DFT results

When antipolar Pbca-ZrO2 with 12.5% of the host cations replaced by yttrium and 3.12% of the oxygen sites left vacant to compensate (ε_xx = ε_yy = +2% referred to the polar phase's (111) plane, this phase's own lowest-energy orientation, one SQS realization, Zr28Y4O62) is calculated with r2SCAN (remark: not checked against measurements; the polar phase is strongly distorted; a more distorted form of the stress-free polar phase is lower), the energy relative to the polar orthorhombic Pca2_1 film is -21.8 meV per formula unit.